Computed values

r²SCAN run on Ta2MoN (P4/nmm) finished: ρ = 13.78 g/cc, formation energy ΔE_cp relative to the most competing phases = 216 meV per atom, cohesive energy (E_coh) = 7.16 eV atom⁻¹, N(E_F) = 0.51 per eV per atom
r2SCAN+rVV10 run on Ir3Pt2P2 (P63/mmc) finished: ρ = 16.08 g/cc, formation energy ΔE_cp relative to the most competing phases = 250 meV per atom, cohesive energy (E_coh) = 6.18 eV atom⁻¹, N(E_F) = 0.40 per eV per atom
r2SCAN+rVV10 run on (AsF3)(BF3) (P1) finished: ρ = 3.00 g/cc, formation energy ΔE_cp relative to the most competing phases = 8 meV per atom, cohesive energy (E_coh) = 4.48 eV atom⁻¹
r2SCAN+U run on CuMn(CO3)2 (C2/m) finished: ρ = 3.43 g/cc, formation energy ΔE_cp relative to the most competing phases = 84 meV per atom
r2SCAN+rVV10 run on MgScSbO5 (C2/c) finished: ρ = 4.90 g/cc, formation energy ΔE_cp relative to the most competing phases = 43 meV per atom, cohesive energy (E_coh) = 5.59 eV atom⁻¹
r²SCAN run on Cu3RuO4 (P2/m) finished: ρ = 6.43 g/cc, formation energy ΔE_cp relative to the most competing phases = 66 meV per atom, cohesive energy (E_coh) = 4.43 eV atom⁻¹, N(E_F) = 0.13 per eV per atom
r2SCAN+U run on Ba2Sr6Ti5Re3O24 (R-3) finished: ρ = 6.65 g/cc, formation energy ΔE_cp relative to the most competing phases = 23 meV per atom, N(E_F) = 0.05 per eV per atom
r²SCAN run on CsTi3Te3 (P63/m) finished: ρ = 4.87 g/cc, formation energy ΔE_cp relative to the most competing phases = -38 meV per atom, cohesive energy (E_coh) = 4.02 eV atom⁻¹, N(E_F) = 0.31 per eV per atom
r²SCAN run on Ba3In2F12 (P4/mbm) finished: ρ = 5.61 g/cc, formation energy ΔE_cp relative to the most competing phases = -39 meV per atom, cohesive energy (E_coh) = 4.87 eV atom⁻¹
GGA-PBEsol run on Sc3Zr3CoSb2 (P-62m) finished: ρ = 6.29 g/cc, formation energy ΔE_cp relative to the most competing phases = 34 meV per atom, N(E_F) = 1.48 per eV per atom
r²SCAN run on manganese gallium nitride (Mn3GaN) (Pm-3m) finished: ρ = 6.52 g/cc, formation energy ΔE_cp relative to the most competing phases = -13 meV per atom, cohesive energy (E_coh) = 3.87 eV atom⁻¹, N(E_F) = 0.53 per eV per atom
r2SCAN+rVV10 run on WNi3P5 (Pmn21) finished: ρ = 7.00 g/cc, formation energy ΔE_cp relative to the most competing phases = 46 meV per atom, cohesive energy (E_coh) = 4.99 eV atom⁻¹, N(E_F) = 0.32 per eV per atom
GGA-PBEsol run on Co13Ni10B6 (Fm-3m) finished: ρ = 8.63 g/cc, formation energy ΔE_cp relative to the most competing phases = 48 meV per atom, N(E_F) = 1.00 per eV per atom
r²SCAN run on indium antimonate (InSbO4) (Pbcn), spin polarization neglected finished: ρ = 6.85 g/cc, cohesive energy (E_coh) = 4.44 eV atom⁻¹ [expt.: InSbO4 (tetragonal, P42/mnm): density = 6.89 g/cm³ (calculated from lattice parameters)]
r²SCAN run on trizirconium tetranitride (Zr3N4) (C2/m) finished: ρ = 5.75 g/cc, formation energy ΔE_cp relative to the most competing phases = 13 meV per atom, cohesive energy (E_coh) = 6.97 eV atom⁻¹ [expt.: Zr3N4 (phase not stated): density = 5.9 g/cm³]
r2SCAN+U+rVV10 run on YBiCoO6 (P-1) finished: ρ = 6.27 g/cc, formation energy ΔE_cp relative to the most competing phases = 107 meV per atom
r²SCAN run on Hg2ZnO2 (C2) finished: ρ = 9.93 g/cc, formation energy ΔE_cp relative to the most competing phases = 52 meV per atom, cohesive energy (E_coh) = 2.38 eV atom⁻¹
r²SCAN run on CoNi4Cu (Pmmm) finished: ρ = 9.27 g/cc, formation energy ΔE_cp relative to the most competing phases = 47 meV per atom, cohesive energy (E_coh) = 4.50 eV atom⁻¹, N(E_F) = 1.22 per eV per atom
r²SCAN run on Ba2CuTe3 (Cmcm) finished: ρ = 5.33 g/cc, formation energy ΔE_cp relative to the most competing phases = 41 meV per atom, cohesive energy (E_coh) = 3.87 eV atom⁻¹, N(E_F) = 0.17 per eV per atom
r²SCAN run on Mn4IrTe5 (P63/mmc) finished: ρ = 7.46 g/cc, formation energy ΔE_cp relative to the most competing phases = 149 meV per atom, cohesive energy (E_coh) = 3.54 eV atom⁻¹, N(E_F) = 0.49 per eV per atom
r²SCAN run on YSc4N5 (I4/m) finished: ρ = 4.66 g/cc, formation energy ΔE_cp relative to the most competing phases = 49 meV per atom, cohesive energy (E_coh) = 6.50 eV atom⁻¹
r²SCAN run on Zr4CoPd4Sn4 (P-43m) finished: ρ = 8.40 g/cc, formation energy ΔE_cp relative to the most competing phases = 66 meV per atom, cohesive energy (E_coh) = 5.11 eV atom⁻¹, N(E_F) = 0.20 per eV per atom
r²SCAN run on CdTlAs (Pnma) finished: ρ = 8.45 g/cc, formation energy ΔE_cp relative to the most competing phases = -8 meV per atom, cohesive energy (E_coh) = 2.15 eV atom⁻¹
GGA-PBEsol run on La2BeGeSiB (P63mc) finished: ρ = 5.96 g/cc, formation energy ΔE_cp relative to the most competing phases = 126 meV per atom, N(E_F) = 0.60 per eV per atom
r²SCAN run on Na2TcPb (R3m) finished: ρ = 5.65 g/cc, formation energy ΔE_cp relative to the most competing phases = 61 meV per atom, cohesive energy (E_coh) = 2.93 eV atom⁻¹, N(E_F) = 0.53 per eV per atom
r2SCAN+rVV10 run on ScMnInBi3 (P4/nmm) finished: ρ = 9.38 g/cc, formation energy ΔE_cp relative to the most competing phases = 150 meV per atom, cohesive energy (E_coh) = 3.16 eV atom⁻¹, N(E_F) = 0.55 per eV per atom
r2SCAN+U run on MnFe6(PO4)8 (Pm) finished: ρ = 3.53 g/cc, N(E_F) = 0.096 per eV per atom
r²SCAN run on LiNbFe2SiP (P4/nmm) finished: ρ = 5.40 g/cc, formation energy ΔE_cp relative to the most competing phases = 43 meV per atom, cohesive energy (E_coh) = 4.79 eV atom⁻¹, N(E_F) = 0.38 per eV per atom
r2SCAN+rVV10 run on NbVO4F2 (P-1) finished: ρ = 4.27 g/cc, formation energy ΔE_cp relative to the most competing phases = 51 meV per atom, cohesive energy (E_coh) = 5.96 eV atom⁻¹
r²SCAN run on RaAg2Au4 (Pnnm) finished: ρ = 13.02 g/cc, formation energy ΔE_cp relative to the most competing phases = 31 meV per atom, cohesive energy (E_coh) = 3.32 eV atom⁻¹, N(E_F) = 0.29 per eV per atom
r²SCAN run on RbSmGaH7 (P-1) finished: ρ = 3.18 g/cc, formation energy ΔE_cp relative to the most competing phases = 55 meV per atom
r2SCAN+U run on ZnMo4O8 (C2) finished: ρ = 5.68 g/cc, formation energy ΔE_cp relative to the most competing phases = 148 meV per atom